| compound | symmetry | case | theory | remark | result |
|---|---|---|---|---|---|
| tetragonal CuPN2 | #122 | Ge(N) center, doped with 12.5% germanium | HSE | - | calculated maximum bandgap in the neighbourhood of the Fermi energy 1.224 eV; calculated HOMO-LUMO gap 0.000 eV |
| cubic SrSiO3 | #221 | Sc(Sr) center, 1 out of 8 | HSE | doubtful: the moment doesn't fit the electron count, so bands are partly filled on this k-mesh | calculated maximum bandgap in the neighbourhood of the Fermi energy 4.609 eV; calculated HOMO-LUMO gap 0.000 eV; cell spin magnetic moment 0.750 Bohr magnetons; max. atomic spin moment m_s 0.627 Bohr magnetons |
| ScAgSe2 | P-421m | - | PBEsol0 | - | calculated maximum bandgap in the neighbourhood of the Fermi energy 2.008 eV; calculated HOMO-LUMO gap 2.008 eV |
| TeOF2 | Pca21 | N substituting for O, 25% N | B3LYP | doubtful | calculated maximum bandgap in the neighbourhood of the Fermi energy 2.170 eV |
| full-Heusler ZrFe2Si | - | - | OFR2 | - | calculated maximum bandgap in the neighbourhood of the Fermi energy 0.536 eV; calculated HOMO-LUMO gap 0.536 eV |
| monoclinic PdGeS3 | #12 | - | HSE | - | calculated maximum bandgap in the neighbourhood of the Fermi energy 2.223 eV; calculated HOMO-LUMO gap 2.223 eV |
| monoclinic Rb2ThSnS4 | #10 | V(Sn)^0 center, 32-atom supercell | HSE03 | doubtful | calculated maximum bandgap in the neighbourhood of the Fermi energy 1.152 eV |
| MgY2HfO6 | P21/c | neutral Mg vacancy, 40-atom cell | HSE | - | calculated maximum bandgap in the neighbourhood of the Fermi energy 5.407 eV; calculated HOMO-LUMO gap 0.000 eV; cell spin magnetic moment 2 Bohr magnetons; max. atomic spin moment m_s 0.401 Bohr magnetons |